LDA run on TaW2Mo (space group F-43m) finished: N(E) within ~0.2 eV of E_F = 0.425 states/eV per atom, mean magnitude of the group velocity on the Fermi surface = 7.748 10⁵ m/s
HSE06 run on ordered RuGe0.125Si0.875 (space group P4/mmm), neutral vacant Si site (Va_Si) (site 1 of 5), supercell size: 32 atoms finished: N(E) within ~0.4 eV of E_F = 0.166 states/eV per atom
PBEsol run on Ni8Ge3Si (space group Imm2), neutral Ni vacancy (site 1 of 5), 36-atom cell, from the pure elements finished: ΔE_f = 0.1 eV
r2SCAN run on Ti2MnRh2CuGa2 (space group P-4m2), neutral Rh antisite on the Cu site (Rh_Cu), supercell size: 32 atoms finished: N(E) within ~0.4 eV of E_F = 0.357 states/eV per atom
r2SCAN+rVV10 run on LaI2 (space group Cm), neutral vacant I site (Va_I) (site 1 of 2), supercell size: 36 atoms finished: N(E) within ~0.4 eV of E_F = 0.848 states/eV per atom
r2SCAN+rVV10 run on FeCo4Ga3 (space group P4/mmm), neutral Co vacancy (14-fold site), 32-atom cell, from the pure elements (remark: doubtful) finished: ΔE_f = 1.1 eV
r2SCAN run on PbSnSSe (space group Cm) finished: volume per atom = 28 Å3/atom
vdW-DF-cx run on CaAl2O4 (space group P21/m), substitutional H impurity at the O site (H_O) (site 3 of 4), doped with 12.5% hydrogen finished: total magnetization of the cell = 1 μB, maximum local spin moment = 0.354 μB
HSE06 run on La2Pd4Ge3As (space group P4mm), neutral La vacancy (next to 8 Ge and 8 Pd), 30-atom cell, from the pure elements (remark: doubtful: it includes the strain energy of another functional's geometry) finished: ΔE_f = 5.1 eV
r2SCAN run on AuAgIn4 (space group P4/mmm), (101) surface, 7.6 Å film finished: surface energy = 0.6 J m⁻²
r2SCAN run on ordered Pb3CdSe0.5Te3.5 (space group Pm), neutral vacant Pb site (Va_Pb) (site 1 of 6), 32-atom supercell, elemental reference states finished: ΔE_f = 2.0 eV
PBEsol run on ordered SnSi2.5Ge0.5C3 (space group R3m) finished: heat of formation = 0.3 eV per atom